{"formula": "hcp Ru", "sg": "No. 194", "case": "uniaxial [11-20] strain of +3%, laterally clamped", "xc": "r2SCAN", "remark": "without LO-TO splitting", "highest optical phonon frequency at Γ [1/cm]": 247}
{"formula": "AlLaAgIn", "sg": "No. 216", "xc": "PET-OMAD-S (machine-learned potential)", "remark": "without LO-TO splitting", "highest optical phonon frequency at Γ [1/cm]": 149}